m-HfO2, N atom occupying an O lattice site adjacent to a Ta atom occupying a Hf lattice site, 3-fold Hf-coordinated O site, mean distance 2.08 Å, total magnetic moment 1 μB for q = +3 and 0 μB for q = +2, metastable configuration for q = +3 by HISS (remark: one charge is never the lowest (negative U); the pair isn't bound at some charges; such barriers missed their lab check, and real ones can be far lower) → classical capture barrier from the configuration-coordinate curves (electron capture at charge +3) 2.23 eV, Marcus capture barrier (electron capture at charge +3) 1.85 eV
MgO [Fm-3m], Hf on Mg's site, net spin 0 μB at charge +2 and 1 μB at charge +1 by HISS (remark: the carrier changes its orbital on the way; from an extrapolated curve; such barriers missed their lab check, and real ones can be far lower) → classical capture barrier from the configuration-coordinate curves (electron capture at charge +2) 0.01 eV
cubic Y2O3 [Ia-3], Sb atom occupying an Y lattice site, Y site in a shell of 6 O, mean radius 2.28 Å, charge states +2 and +1 with net moments of 0 μB and 1 μB respectively by r²SCAN (remark: one charge is never the lowest (negative U); from an extrapolated curve; such barriers missed their lab check, and real ones can be far lower) → classical capture barrier from the configuration-coordinate curves (electron capture at charge +2) 0.18 eV
4H-SiC, Mg atom occupying a Si lattice site adjacent to Si on the C site, cubic-like C and Si lattice sites, q = +1: m_tot = 1 μ_B, q = 0: m_tot = 0 μ_B, metastable geometry used for q = +1 by r²SCAN (remark: one charge is never the lowest (negative U); from an extrapolated curve; such barriers missed their lab check, and real ones can be far lower) → classical capture barrier from the configuration-coordinate curves (hole capture at charge 0) 0.00 eV